Relaxed structures from a DFT study of Pt on Al's site in InAl3P4 (P-43m)

They can include metastable forms and reference structures, such as a clean host or a free molecule. Learned potentials proposed many of the starting structures, and made any amorphous part.

A periodic cell (Al17In6P24Pt, charge +1), relaxed in r2SCAN:
48
Lattice="-5.5794 -5.5794 5.5794 -5.5794 5.5794 5.5794 -5.5794 0 -11.1589" pbc="T T T"
P -7.059 -1.425 -9.667
P -7.145 1.553 -7.085
P -9.714 -1.467 -7
In -5.542 0.094 -5.681
Al -8.28 -2.753 -5.604
Al -8.459 2.826 -5.553
In -11.195 -5.485 -5.481
In -11.188 -0.081 -5.503
P -6.958 -1.404 -4.188
P -9.594 -4.029 -4.067
P -9.734 1.433 -4.114
P -12.693 -1.538 -4.006
Al -8.312 0.008 -2.859
Pt -11.162 -2.844 -2.795
Al -2.789 0.003 -2.789
Al -11.162 2.804 -2.789
Al -14.013 0.011 -2.723
P -9.633 -1.549 -1.574
P -6.955 -4.127 -1.469
P -4.111 -1.464 -1.465
P -12.59 1.434 -1.464
P -7.043 1.456 -1.477
P -9.681 4.151 -1.492
In -11.131 -0.082 -0.082
Al -8.301 -2.836 -0.019
In -5.6 -0.018 -0.028
Al -8.37 2.797 -0.018
P -9.684 -4.108 1.432
P -12.604 -1.465 1.421
P -7.037 -1.46 1.447
P -9.685 1.406 1.403
P -4.205 1.451 1.47
P -7.047 4.119 1.464
Al -11.111 2.788 2.739
Al -11.151 -2.799 2.774
Al -5.595 -2.794 2.804
Al -13.861 0.005 2.802
Al -8.371 -0.019 2.79
Al -2.874 0.007 2.78
Al -5.631 2.789 2.84
P -9.705 -1.466 4.129
P -7.058 -4.105 4.152
P -7.057 1.409 4.18
P -4.204 4.172 4.188
Al -8.44 -2.832 5.601
In -11.137 -0.018 5.603
Al -8.372 2.798 5.601
P -9.704 1.461 7.058

A periodic cell (Al17In6P24Pt, charge +1, atomic moments summing to 1.2 μB), relaxed in r2SCAN:
48
Lattice="-5.5794 -5.5794 5.5794 -5.5794 5.5794 5.5794 -5.5794 0 -11.1589" pbc="T T T"
P -7.033 -1.427 -9.689
P -9.674 -1.436 -7.05
P -7.061 1.556 -7.022
Al -8.316 -2.757 -5.629
In -11.158 -0.043 -5.577
In -5.555 0.046 -5.598
Al -8.426 2.824 -5.528
P -7.008 -1.444 -4.152
P -9.686 -4.023 -4.132
P -9.729 1.423 -4.11
Pt -11.163 -2.79 -2.786
Al -13.952 -0.031 -2.762
Al -8.368 -0.031 -2.818
Al -2.79 -0.014 -2.79
Al -11.162 2.796 -2.79
Al -5.611 2.787 -2.785
P -4.114 -1.466 -1.452
P -12.593 1.425 -1.467
P -7.067 1.435 -1.463
P -9.709 4.148 -1.471
P -7.003 -4.113 -1.441
P -9.685 -1.555 -1.448
In -11.159 -0.04 -0.005
In -5.593 -0.016 -0.017
Al -8.378 2.796 -0.013
Al -8.324 -2.832 0.052
P -9.694 1.436 1.436
P -4.161 1.466 1.439
P -9.708 -4.118 1.479
P -7.021 -1.456 1.47
P -12.646 -1.431 1.471
P -7.043 4.116 1.452
Al -5.553 -2.794 2.784
Al -8.37 -0.009 2.789
Al -13.946 0.051 2.822
Al -2.796 0.052 2.757
Al -11.138 2.788 2.776
Al -5.604 2.786 2.805
P -7.033 -4.118 4.102
P -9.718 -1.459 4.108
P -7.046 1.433 4.147
P -4.153 4.133 4.15
Al -8.415 -2.832 5.529
In -5.603 -5.534 5.593
In -11.146 -0.015 5.59
Al -8.362 2.793 5.595
P -7.056 -1.553 7.031
P -9.677 1.433 7.042

A periodic cell (Al17In6P24Pt, charge +3), relaxed in r2SCAN:
48
Lattice="-5.5794 -5.5794 5.5794 -5.5794 5.5794 5.5794 -5.5794 0 -11.1589" pbc="T T T"
P -7.055 -1.447 -9.681
P -7.062 1.533 -7.085
Al -8.344 -2.708 -5.597
In -11.156 0.004 -5.573
In -5.518 0.035 -5.596
Al -8.416 2.868 -5.54
P -7.02 -1.417 -4.142
P -9.725 1.463 -4.126
P -9.709 -4.037 -4.038
P -12.638 -1.516 -4.039
Al -8.333 0.052 -2.852
Pt -11.173 -2.774 -2.771
Al -2.798 -0.002 -2.783
Al -11.17 2.809 -2.781
Al -5.585 2.796 -2.766
Al -14 0.047 -2.707
P -7.001 -4.109 -1.453
P -9.695 -1.521 -1.522
P -4.119 -1.454 -1.455
P -7.054 1.463 -1.451
P -9.704 4.127 -1.458
P -15.318 -1.418 -1.416
P -12.617 1.469 -1.43
Al -8.321 -2.849 0.04
In -11.179 0.005 0.009
In -5.6 -0.02 -0.024
In -0.079 0.036 0.031
Al -8.367 2.796 0.012
P -9.686 1.438 1.444
P -9.71 -4.102 1.474
P -12.616 -1.438 1.466
P -7.047 -1.446 1.456
P -4.18 1.471 1.469
P -7.051 4.128 1.472
Al -2.845 -0.002 2.735
Al -5.59 -2.788 2.783
Al -8.376 -0.011 2.798
Al -11.139 2.798 2.769
Al -5.621 2.8 2.83
Al -13.915 -0.005 2.865
P -7.047 -4.103 4.125
P -9.704 -1.447 4.139
P -4.143 -1.441 4.134
P -7.067 1.436 4.157
Al -8.431 -2.848 5.56
In -11.154 -0.019 5.613
Al -8.387 2.793 5.587
P -9.702 1.458 7.047

A periodic cell (Al17In6P24Pt, charge -1), relaxed in r2SCAN:
48
Lattice="-5.5794 -5.5794 5.5794 -5.5794 5.5794 5.5794 -5.5794 0 -11.1589" pbc="T T T"
P -7.005 -1.397 -9.67
Al -8.342 0.104 -8.347
P -9.626 -1.438 -7.041
P -7.088 1.619 -6.979
P -9.737 4.116 -6.994
Al -8.267 -2.812 -5.64
In -5.61 0.094 -5.611
In -11.11 -5.488 -5.533
In -11.179 -0.122 -5.537
Al -8.454 2.771 -5.495
P -9.636 -3.964 -4.16
P -6.986 -1.459 -4.145
P -9.743 1.372 -4.07
Pt -11.153 -2.808 -2.781
Al -13.909 -0.116 -2.797
Al -8.393 -0.116 -2.76
Al -2.78 -0.02 -2.778
Al -11.151 2.78 -2.78
Al -5.633 2.782 -2.8
P -12.557 1.374 -1.488
P -7.073 1.42 -1.459
P -9.717 4.179 -1.467
P -6.996 -4.112 -1.415
P -9.64 -1.636 -1.392
P -4.1 -1.475 -1.43
In -11.115 -0.119 -0.027
In -5.591 -0.014 0.001
Al -8.394 2.801 -0.022
Al -8.301 -2.81 0.098
P -9.701 1.432 1.437
P -4.151 1.466 1.435
P -9.702 -4.135 1.497
P -6.981 -1.457 1.521
P -12.669 -1.432 1.48
P -7.039 4.106 1.452
Al -5.511 -2.797 2.821
Al -8.362 0.007 2.801
Al -13.96 0.102 2.788
Al -11.133 2.783 2.791
Al -5.591 2.779 2.812
P -7.021 -4.132 4.106
P -9.742 -1.46 4.081
P -7.023 1.428 4.169
Al -8.42 -2.808 5.506
In -11.132 -0.011 5.596
Al -8.328 2.8 5.627
P -7.078 -1.633 6.994
P -9.65 1.419 7.062

A periodic cell (Al17In6P24Pt, charge -1, atomic moments summing to 1.2 μB), relaxed in r2SCAN:
48
Lattice="-5.5794 -5.5794 5.5794 -5.5794 5.5794 5.5794 -5.5794 0 -11.1589" pbc="T T T"
P -7.048 -1.433 -9.683
P -7.104 1.495 -7.053
P -9.713 -1.472 -7.005
Al -8.33 -2.805 -5.575
In -5.594 0.055 -5.646
Al -8.41 2.773 -5.582
In -11.143 -5.523 -5.515
In -11.194 -0.06 -5.518
P -9.632 -4.087 -4.103
P -12.66 -1.498 -4.066
P -7 -1.433 -4.147
P -9.723 1.439 -4.111
Pt -11.162 -2.842 -2.797
Al -8.357 -0.012 -2.795
Al -2.79 0.011 -2.789
Al -11.162 2.788 -2.79
P -7.005 -4.127 -1.461
P -9.663 -1.507 -1.517
P -4.121 -1.455 -1.46
P -12.599 1.439 -1.466
P -7.032 1.467 -1.467
P -9.692 4.142 -1.477
In -11.123 -0.062 -0.068
Al -8.352 -2.782 -0.024
In -5.594 -0.002 -0.006
Al -8.374 2.802 -0.012
P -9.692 -4.12 1.435
P -12.604 -1.47 1.423
P -9.703 1.442 1.43
P -7.037 -1.454 1.466
P -4.159 1.451 1.464
P -7.038 4.128 1.46
Al -11.154 -2.789 2.765
Al -5.59 -2.788 2.814
Al -13.912 0.006 2.758
Al -8.372 0.01 2.791
Al -2.826 0.01 2.822
Al -11.149 2.791 2.767
Al -5.595 2.791 2.815
P -7.049 -4.118 4.148
P -9.705 -1.459 4.114
P -4.161 4.143 4.148
P -7.041 1.444 4.152
Al -8.391 -2.781 5.607
In -11.146 -0.002 5.581
Al -8.369 2.802 5.596
P -9.713 1.467 7.049
Al -8.386 -0.01 8.375

A periodic cell (Al17In6P24Pt, charge -3), relaxed in r2SCAN:
48
Lattice="-5.5794 -5.5794 5.5794 -5.5794 5.5794 5.5794 -5.5794 0 -11.1589" pbc="T T T"
P -7.023 -1.446 -9.686
Al -8.345 0.003 -8.285
P -7.024 1.466 -7.055
P -9.678 4.095 -7.05
P -9.699 -1.491 -6.997
In -5.656 0.008 -5.606
Al -8.342 2.706 -5.607
Al -8.379 -2.873 -5.529
In -11.196 -0.058 -5.521
P -9.695 -4.118 -4.084
P -12.6 -1.496 -4.09
P -7.042 -1.481 -4.09
P -9.705 1.432 -4.104
Pt -11.152 -2.815 -2.783
Al -5.595 -2.794 -2.769
Al -13.902 -0.039 -2.832
Al -2.781 0.011 -2.778
Al -11.153 2.76 -2.78
Al -8.398 -0.038 -2.727
P -9.695 -1.499 -1.47
P -12.596 1.432 -1.454
P -9.702 4.128 -1.451
P -7.04 -4.137 -1.441
P -4.121 -1.452 -1.441
P -7.018 1.471 -1.446
Al -8.393 -2.747 -0.013
In -11.101 -0.059 -0.043
In -16.644 0.006 0.044
In -5.579 0.009 0.024
Al -8.374 2.802 0.002
P -9.7 -4.145 1.449
P -12.601 -1.486 1.437
P -7.026 -1.455 1.492
P -4.102 1.444 1.465
P -9.708 1.474 1.475
P -7.022 4.128 1.463
Al -13.958 0.001 2.73
Al -11.148 -2.788 2.769
Al -5.577 -2.791 2.833
Al -8.361 0.029 2.801
Al -5.551 2.784 2.793
P -9.696 -1.457 4.11
P -7.017 1.474 4.129
P -7.023 -4.145 4.156
Al -8.327 -2.745 5.616
In -11.143 0.007 5.575
Al -8.349 2.803 5.602
P -9.706 1.469 7.049

A periodic cell (Al17In6P24Pt, charge -2, atomic moments summing to 0.6 μB), relaxed in r2SCAN:
48
Lattice="-5.5794 -5.5794 5.5794 -5.5794 5.5794 5.5794 -5.5794 0 -11.1589" pbc="T T T"
P -7.016 -1.417 -9.681
Al -8.35 0.058 -8.323
P -9.667 -1.46 -7.025
P -7.063 1.531 -7.012
Al -8.33 -2.844 -5.593
In -5.634 0.051 -5.606
Al -8.405 2.736 -5.554
In -11.096 -5.527 -5.544
In -11.193 -0.085 -5.538
P -9.668 -4.05 -4.133
P -7.023 -1.47 -4.125
P -9.731 1.403 -4.089
Pt -11.158 -2.812 -2.786
Al -5.582 -2.791 -2.784
Al -13.913 -0.075 -2.82
Al -2.789 0 -2.783
Al -11.157 2.772 -2.784
Al -5.609 2.788 -2.808
Al -8.401 -0.076 -2.745
P -12.58 1.403 -1.476
P -7.053 1.448 -1.454
P -9.715 4.156 -1.464
P -7.024 -4.119 -1.431
P -9.672 -1.557 -1.428
P -4.116 -1.461 -1.44
Al -8.351 -2.77 0.04
In -11.115 -0.085 -0.032
In -5.59 0 0.007
Al -8.391 2.805 -0.012
P -4.132 1.46 1.442
P -9.705 -4.132 1.469
P -12.644 -1.459 1.456
P -7.005 -1.453 1.504
P -9.71 1.457 1.454
P -7.037 4.12 1.456
Al -5.547 -2.792 2.822
Al -8.366 0.021 2.797
Al -13.964 0.055 2.757
Al -5.577 2.784 2.799
P -7.03 -4.133 4.124
P -9.729 -1.453 4.088
P -7.028 1.458 4.145
P -4.134 4.107 4.134
Al -8.383 -2.769 5.552
In -11.146 0 5.581
Al -8.344 2.807 5.612
P -7.061 -1.552 7.018
P -9.685 1.445 7.048

A periodic cell (Al17In6P24Pt, atomic moments summing to 0.6 μB), relaxed in r2SCAN:
48
Lattice="-5.5794 -5.5794 5.5794 -5.5794 5.5794 5.5794 -5.5794 0 -11.1589" pbc="T T T"
P -7.034 -1.399 -9.67
P -9.676 -1.444 -7.027
P -7.137 1.593 -7.007
Al -8.267 -2.77 -5.639
In -5.576 0.1 -5.644
In -11.156 -5.479 -5.514
In -11.182 -0.088 -5.523
Al -8.466 2.811 -5.51
P -6.976 -1.423 -4.169
P -9.597 -3.992 -4.145
P -12.655 -1.578 -4.081
P -9.744 1.413 -4.087
Pt -11.159 -2.883 -2.791
Al -8.362 -0.051 -2.808
Al -13.954 -0.048 -2.761
Al -2.788 0.002 -2.785
Al -11.158 2.804 -2.786
Al -5.601 2.789 -2.799
P -9.664 -1.585 -1.49
P -12.568 1.413 -1.482
P -7.062 1.444 -1.471
P -9.698 4.176 -1.483
P -6.981 -4.11 -1.444
P -4.107 -1.461 -1.449
In -11.125 -0.087 -0.05
Al -8.315 -2.81 0.026
In -5.596 -0.006 -0.016
Al -8.382 2.808 -0.022
P -9.695 1.431 1.42
P -9.694 -4.11 1.462
P -7.016 -1.451 1.475
P -12.634 -1.441 1.455
P -4.178 1.467 1.453
P -7.045 4.122 1.458
Al -5.557 -2.789 2.806
Al -8.368 0.002 2.794
Al -13.912 0.064 2.788
Al -2.821 0.065 2.798
Al -11.126 2.796 2.764
Al -5.611 2.793 2.825
P -7.042 -4.109 4.127
P -9.718 -1.456 4.112
P -7.041 1.427 4.172
P -4.18 4.152 4.175
Al -8.42 -2.811 5.564
In -11.137 -0.005 5.597
Al -8.352 2.807 5.613
P -9.675 1.444 7.06

A periodic cell (Al17In6P24Pt, atomic moments summing to 1.8 μB), relaxed in r2SCAN:
48
Lattice="-5.5794 -5.5794 5.5794 -5.5794 5.5794 5.5794 -5.5794 0 -11.1589" pbc="T T T"
In -5.581 0.005 -11.148
P -7.038 -1.45 -9.697
P -9.702 -1.455 -7.031
P -7.03 1.463 -7.035
P -9.704 4.127 -7.03
Al -8.368 -2.781 -5.572
In -11.157 -0.004 -5.573
In -5.571 0.002 -5.584
Al -8.367 2.797 -5.578
P -9.707 -4.112 -4.11
P -12.607 -1.461 -4.108
P -7.031 -1.45 -4.12
P -9.706 1.46 -4.123
Pt -11.159 -2.791 -2.783
Al -5.577 -2.79 -2.788
Al -13.943 0.004 -2.773
Al -8.37 0.007 -2.799
Al -2.789 0.005 -2.786
Al -11.159 2.794 -2.785
P -9.703 -1.463 -1.466
P -4.121 -1.453 -1.454
P -7.037 1.458 -1.455
P -9.696 4.125 -1.455
P -7.027 -4.122 -1.447
P -12.611 1.46 -1.446
Al -8.369 -2.794 0.003
In -11.154 -0.006 -0.003
In -5.583 -0.001 -0.002
Al -8.363 2.795 0.004
P -9.705 -4.121 1.458
P -12.611 -1.452 1.458
P -7.037 -1.451 1.459
P -9.698 1.457 1.455
P -4.13 1.455 1.455
P -7.032 4.13 1.462
Al -11.155 -2.786 2.794
Al -5.58 -2.788 2.793
Al -13.944 0.007 2.798
Al -8.367 0.005 2.793
Al -2.79 0.008 2.79
Al -5.58 2.79 2.795
P -7.031 -4.122 4.13
P -9.693 -1.453 4.128
P -7.037 1.458 4.133
Al -8.364 -2.795 5.587
In -11.151 -0.002 5.583
Al -8.371 2.794 5.586
P -9.699 1.455 7.042

A periodic cell (Al17In6P24Pt, charge +2, atomic moments summing to 0.6 μB), relaxed in r2SCAN:
48
Lattice="-5.5794 -5.5794 5.5794 -5.5794 5.5794 5.5794 -5.5794 0 -11.1589" pbc="T T T"
P -7.054 -1.444 -9.68
P -7.095 1.534 -7.088
P -9.714 -1.458 -7.02
Al -8.311 -2.735 -5.605
In -5.521 0.055 -5.64
Al -8.43 2.843 -5.552
In -11.166 -0.04 -5.547
P -6.985 -1.417 -4.169
P -9.653 -4.042 -4.06
P -9.724 1.444 -4.126
P -12.661 -1.528 -4.032
Al -8.318 0.027 -2.862
Pt -11.164 -2.806 -2.788
Al -2.79 -0.007 -2.79
Al -11.162 2.801 -2.79
Al -5.573 2.782 -2.789
Al -14.002 0.026 -2.718
P -6.975 -4.125 -1.465
P -9.66 -1.536 -1.549
P -4.112 -1.465 -1.464
P -12.6 1.447 -1.45
P -7.044 1.453 -1.469
P -9.687 4.131 -1.48
Al -8.307 -2.849 0.005
In -11.152 -0.04 -0.038
In -5.596 -0.025 -0.029
Al -8.362 2.79 -0.008
In -0.06 0.056 0.056
P -9.691 -4.11 1.449
P -12.606 -1.456 1.441
P -7.04 -1.459 1.447
P -9.681 1.418 1.419
P -4.19 1.454 1.465
P -7.045 4.119 1.463
Al -2.853 -0.003 2.75
Al -5.589 -2.797 2.787
Al -13.886 -0.005 2.831
Al -8.37 -0.021 2.79
Al -11.12 2.787 2.752
Al -5.623 2.789 2.829
P -7.051 -4.108 4.132
P -9.699 -1.463 4.13
P -7.059 1.417 4.163
P -4.178 4.161 4.169
Al -8.433 -2.848 5.577
In -11.142 -0.024 5.601
Al -8.378 2.789 5.59
P -9.7 1.451 7.049

A periodic cell (Al35In12P48Pt, charge +1), relaxed in r2SCAN:
96
Lattice="5.5794 11.1589 5.5794 5.5794 5.5794 -11.1589 -5.5794 11.1589 -5.5794" pbc="T T T"
P 1.516 18.271 -15.171
Al 2.792 11.155 -13.938
Al -0.005 13.968 -13.943
P 4.13 12.582 -12.573
P 1.457 15.301 -12.61
Al 2.79 13.957 -11.152
In -0.009 16.824 -11.229
In 5.578 5.668 -11.08
In 5.579 11.105 -11.092
Al 2.872 19.496 -11.14
P 1.434 12.634 -9.708
P 7.048 12.592 -9.686
P -1.459 15.332 -9.745
P 4.139 15.281 -9.707
P 1.465 18.203 -9.721
P 4.142 20.878 -9.694
P 7.041 23.788 -9.678
P 4.022 9.626 -9.649
Pt 5.576 8.429 -8.384
Al -2.807 11.18 -8.36
Al 2.723 11.172 -8.35
Al 5.586 13.94 -8.372
Al -0.009 13.992 -8.385
Al 2.791 16.733 -8.386
Al 8.382 16.733 -8.353
Al 0.008 19.53 -8.383
Al 5.579 19.529 -8.369
Al 2.781 22.314 -8.375
P 4.078 7.123 -7.141
P 7.13 9.602 -7.085
P 4.125 12.594 -7.056
P 4.102 18.207 -7.055
P 4.105 23.792 -7.05
P 1.401 9.719 -7.033
P -1.469 12.643 -7.037
P 1.465 15.285 -7.041
P 7.031 15.283 -7.036
P 9.694 18.215 -7.012
P 1.443 20.871 -7.038
P 7.009 20.882 -7.04
In 5.594 11.096 -5.658
Al -2.799 8.386 -5.556
Al 2.75 8.414 -5.595
In -0.023 11.189 -5.563
Al 2.797 13.938 -5.59
Al -2.751 14 -5.564
Al 8.368 13.953 -5.586
In 5.539 16.73 -5.61
In 0.04 16.775 -5.59
Al 2.781 19.542 -5.585
Al 8.287 19.509 -5.594
In 5.555 22.339 -5.584
P 4.135 9.697 -4.152
P 7.032 12.583 -4.167
P 1.458 7.029 -4.139
P -1.44 9.698 -4.108
P 1.474 12.611 -4.125
P -1.392 15.298 -4.13
P 4.112 15.279 -4.131
P 9.696 15.302 -4.122
P 1.466 18.226 -4.102
P 6.968 18.194 -4.138
P 4.098 20.887 -4.126
Al -0.003 2.796 -2.777
Al 2.793 5.591 -2.791
Al 0.015 8.352 -2.768
Al 2.807 11.151 -2.799
Al 5.572 13.932 -2.821
Al 0.043 13.953 -2.782
Al -2.727 16.734 -2.81
Al 2.789 16.742 -2.788
Al 8.312 16.746 -2.838
Al 5.535 19.54 -2.793
Al 0.005 19.559 -2.764
Al -2.73 11.157 -2.739
P 4.132 7.042 -1.464
P 1.484 9.688 -1.456
P 4.123 12.62 -1.464
P 7.017 15.285 -1.472
P 1.457 4.129 -1.44
P -1.387 12.605 -1.44
P 1.473 15.292 -1.441
P -1.444 18.202 -1.444
P 4.098 18.212 -1.448
P 1.446 20.916 -1.401
Al 2.803 8.356 0.008
In 0.053 11.142 0.021
In 5.577 11.172 0.003
Al 2.8 13.948 0.009
Al 8.361 13.965 -0.012
In 5.561 16.744 -0.011
In 0.019 16.752 0.012
P 4.131 9.706 1.461
P 1.479 12.62 1.479
P 7.032 12.638 1.458
P 4.13 15.288 1.462

A periodic cell (Al35In12P48Pt, charge -1), relaxed in r2SCAN:
96
Lattice="5.5794 11.1589 5.5794 5.5794 5.5794 -11.1589 -5.5794 11.1589 -5.5794" pbc="T T T"
Al 0.003 14.011 -13.948
Al 2.775 22.21 -13.917
P 4.106 12.609 -12.597
P 1.448 15.356 -12.616
P 4.097 23.757 -12.613
In -0.004 11.182 -11.168
Al 2.777 13.973 -11.173
In -0.041 16.849 -11.199
In 5.533 11.075 -11.134
Al 2.848 19.508 -11.089
P 4.079 9.548 -9.753
P 7.029 12.532 -9.685
P 1.495 12.596 -9.713
P -1.439 15.308 -9.721
P 4.14 15.26 -9.696
P 1.471 18.178 -9.671
P 4.155 20.881 -9.67
P 7.031 23.808 -9.697
Pt 5.584 8.373 -8.372
Al 2.812 11.057 -8.402
Al 5.584 13.891 -8.368
Al 0.031 13.95 -8.41
Al 2.798 16.707 -8.361
Al 0.005 19.52 -8.361
Al 5.581 19.521 -8.369
Al 2.796 22.33 -8.359
Al 2.81 5.677 -8.349
P -1.426 12.616 -7.101
P 7.003 20.883 -7.07
P 4.069 7.201 -6.998
P 7.087 9.535 -6.987
P 1.428 9.7 -7.021
P 4.138 12.535 -7.05
P 1.475 15.253 -7.025
P 7.027 15.26 -7.041
P 4.12 18.183 -7.039
P 1.458 20.866 -7.03
P 4.127 23.809 -7.046
Al -2.733 13.962 -5.651
Al 2.795 2.818 -5.584
In -0.004 5.595 -5.585
Al -2.796 8.399 -5.577
In 5.628 11.065 -5.61
In -0.012 11.177 -5.586
Al 2.815 13.892 -5.591
Al 8.386 13.971 -5.562
In 0.025 16.736 -5.58
In 5.574 16.72 -5.582
Al 2.796 19.526 -5.582
Al 8.315 19.522 -5.645
Al 2.73 8.385 -5.515
P -4.064 12.775 -4.163
P 1.411 7.04 -4.078
P -1.473 9.739 -4.117
P 4.126 9.705 -4.1
P 1.469 12.598 -4.114
P 7.042 12.606 -4.136
P -1.422 15.27 -4.142
P 4.12 15.26 -4.13
P 9.713 15.355 -4.121
P 1.467 18.2 -4.114
P 7.009 18.203 -4.145
P 4.122 20.87 -4.137
Al 2.788 5.579 -2.797
Al -0.037 8.38 -2.763
Al 2.801 11.149 -2.769
Al -2.809 11.254 -2.81
Al 0.015 13.942 -2.788
Al 5.599 13.95 -2.795
Al 2.796 16.729 -2.79
Al -0.009 19.519 -2.774
Al 5.571 19.531 -2.795
Al 2.78 22.316 -2.804
P 1.457 4.131 -1.478
P 4.127 7.022 -1.454
P 4.13 12.628 -1.451
P 7.049 15.316 -1.466
P 4.107 18.209 -1.458
P 1.465 9.68 -1.439
P -1.425 12.62 -1.436
P 1.46 15.286 -1.448
P 1.437 20.884 -1.448
In 0.039 0.108 0.035
Al 2.773 8.313 0.02
In 0.012 11.141 0.007
In 5.574 11.155 0.006
Al 2.789 13.949 0.009
In 0.006 16.756 0.007
P 4.118 9.676 1.447
P 7.037 12.627 1.442
P 4.121 15.295 1.449
P 1.463 12.603 1.463
Al 2.791 11.131 2.786
Al 5.575 13.951 2.782
Al 2.781 16.753 2.78
P 4.11 12.61 4.094

A periodic cell (Al35In12P48Pt, charge -3), relaxed in r2SCAN:
96
Lattice="5.5794 11.1589 5.5794 5.5794 5.5794 -11.1589 -5.5794 11.1589 -5.5794" pbc="T T T"
P 1.469 18.214 -15.248
Al 0.002 13.958 -13.947
Al 2.763 22.267 -13.892
P 1.443 15.301 -12.618
P 4.104 18.187 -12.627
In 0.019 11.155 -11.171
Al 2.771 13.947 -11.183
In -0.08 16.777 -11.213
Al 2.753 19.567 -11.194
In 5.562 22.319 -11.155
Al 2.827 8.403 -11.121
In 5.5 11.098 -11.113
Al -2.796 13.937 -11.141
P 4.127 9.648 -9.668
P 1.458 12.619 -9.708
P 7.028 12.573 -9.7
P -1.461 15.26 -9.688
P 4.126 15.265 -9.714
P 1.447 18.177 -9.728
P 4.127 20.847 -9.696
Al 0.024 8.349 -8.369
Pt 5.581 8.352 -8.372
Al 2.819 11.105 -8.43
Al -0.003 13.926 -8.384
Al 5.578 13.913 -8.373
Al 2.774 16.724 -8.394
Al -0.006 19.504 -8.393
Al 5.58 19.528 -8.372
Al 2.793 22.314 -8.374
Al 8.363 22.307 -8.365
Al 2.817 5.588 -8.303
Al 8.382 16.725 -8.346
P 4.111 7.062 -7.072
P 7.034 9.652 -7.071
P -1.442 12.594 -7.058
P 1.473 9.68 -7.041
P 4.129 12.576 -7.043
P 1.46 15.261 -7.04
P 7.033 15.26 -7.03
P 4.117 18.176 -7.049
P 9.709 18.174 -7.013
P 1.452 20.846 -7.044
P 7.034 20.838 -7.045
P 4.118 23.773 -7.033
In 0.012 5.566 -5.563
Al 2.811 8.293 -5.606
In 0 11.127 -5.602
In 5.654 11.101 -5.629
Al 2.803 13.909 -5.596
Al 8.391 13.952 -5.555
In -0.011 16.706 -5.577
In 5.594 16.74 -5.571
Al 2.793 19.511 -5.587
In -5.502 11.194 -5.528
Al -2.81 13.87 -5.549
P 4.134 9.685 -4.153
P 1.459 7.01 -4.089
P -1.437 9.671 -4.131
P 1.456 12.592 -4.13
P 7.036 12.621 -4.109
P -1.465 15.262 -4.121
P 4.127 15.26 -4.133
P 9.716 15.299 -4.117
P 1.463 18.166 -4.132
P 7.054 18.177 -4.114
P 4.141 20.84 -4.142
Al -2.815 11.167 -2.853
Al 0.003 2.769 -2.76
Al 2.769 5.529 -2.769
Al -0.006 8.338 -2.789
Al 2.793 11.116 -2.813
Al -0.015 13.925 -2.796
Al 5.577 13.926 -2.778
Al 2.794 16.709 -2.79
Al 0.016 19.514 -2.791
Al 2.807 22.283 -2.79
P -1.468 7.037 -1.47
P 4.116 7.016 -1.459
P 1.454 9.683 -1.451
P 4.103 12.587 -1.463
P 1.444 15.268 -1.45
P -1.452 18.207 -1.465
P 4.13 18.167 -1.463
P 1.463 20.836 -1.472
P 1.443 4.1 -1.417
P 7.016 15.25 -1.444
Al 2.772 8.331 0.012
In 5.577 11.144 0
In -0.014 11.161 -0.016
Al 2.787 13.934 0.005
Al 2.801 19.515 -0.01
P 4.119 9.683 1.454
P 1.46 12.594 1.462
P 7.035 12.586 1.468
P 4.122 15.262 1.464
P 1.459 18.19 1.452

A periodic cell (Al35In12P48Pt, charge -2, atomic moments summing to 0.6 μB), relaxed in r2SCAN:
96
Lattice="5.5794 11.1589 5.5794 5.5794 5.5794 -11.1589 -5.5794 11.1589 -5.5794" pbc="T T T"
Al 2.787 11.161 -13.948
Al 0.002 13.984 -13.949
Al 2.766 22.237 -13.908
P 4.11 12.62 -12.615
P 1.448 15.322 -12.616
P 4.125 18.19 -12.611
P 4.11 23.771 -12.624
In 0.011 11.169 -11.169
Al -2.787 13.95 -11.155
Al 2.773 13.956 -11.176
In -0.058 16.807 -11.206
In 5.57 22.329 -11.155
In 5.516 11.087 -11.127
Al 2.8 19.541 -11.142
P 4.102 9.606 -9.716
P 1.475 12.607 -9.707
P 7.03 12.558 -9.697
P -1.451 15.279 -9.705
P 4.132 15.259 -9.704
P 1.461 18.176 -9.7
P 7.039 18.178 -9.695
P 4.143 20.865 -9.683
P 7.033 23.782 -9.699
Pt 5.58 8.355 -8.372
Al 2.815 11.079 -8.419
Al 0.011 13.934 -8.4
Al 5.581 13.901 -8.369
Al 2.784 16.713 -8.378
Al 0.002 19.513 -8.379
Al 5.579 19.526 -8.37
Al 2.791 22.32 -8.37
Al 2.812 5.629 -8.322
P -1.432 12.605 -7.078
P 7.016 20.862 -7.061
P 4.086 7.117 -7.027
P 7.064 9.594 -7.032
P 1.449 9.688 -7.031
P 4.126 12.56 -7.047
P 1.464 15.253 -7.036
P 7.03 15.261 -7.035
P 4.12 18.176 -7.048
P 9.694 18.182 -7.04
P 1.453 20.857 -7.034
P 4.124 23.786 -7.044
In 0.008 5.587 -5.575
Al 2.769 8.331 -5.562
In 5.638 11.079 -5.625
In -0.005 11.15 -5.593
Al -2.771 13.912 -5.599
Al 2.804 13.903 -5.591
Al 8.388 13.959 -5.561
In 0.005 16.719 -5.58
In 5.585 16.73 -5.575
Al 2.797 19.518 -5.588
Al 8.36 19.55 -5.594
In -5.525 11.233 -5.535
P 1.438 7.023 -4.08
P -1.455 9.7 -4.128
P 4.129 9.691 -4.13
P 1.463 12.595 -4.116
P 7.036 12.613 -4.126
P -4.081 12.698 -4.127
P -1.442 15.266 -4.133
P 4.123 15.259 -4.13
P 9.712 15.325 -4.121
P 1.462 18.189 -4.126
P 7.036 18.188 -4.132
P 4.133 20.854 -4.14
Al 2.78 5.55 -2.781
Al -0.023 8.356 -2.781
Al 2.795 11.126 -2.791
Al -2.812 11.205 -2.834
Al -0.003 13.933 -2.79
Al 5.588 13.937 -2.786
Al 2.79 16.721 -2.794
Al 0.004 19.519 -2.778
Al 5.59 19.516 -2.796
Al 2.797 22.302 -2.799
P 4.124 7.019 -1.46
P 4.109 12.61 -1.461
P 7.03 15.279 -1.452
P 4.116 18.189 -1.465
P 1.454 20.863 -1.46
P 1.45 4.112 -1.448
P 1.453 9.678 -1.445
P 1.451 15.277 -1.45
Al 2.776 8.324 0.012
In -0.005 11.151 -0.004
In 5.572 11.154 -0.001
Al 2.786 13.942 0.008
Al 2.788 19.531 -0.003
P 4.122 9.678 1.449
P 7.034 12.606 1.454
P 4.125 15.281 1.453
Al 2.798 11.137 2.797
Al 5.576 13.938 2.8
